Calculated properties

According to DFT-PBEsol, the (1 0 1) facet of Hf4ZrCu (P4/mmm, No. 123) (film 12.1 angstroms in thickness) has an electron work function of 3.56 eV.
At the PBE0 level, an Au-on-Pd substitution (AuPd) in SrPdF5 (C2/c, No. 15) (25% Au doping) (remark: doubtful) shows a computed largest eigenvalue gap in the neighborhood of the Fermi level of 1.753 eV.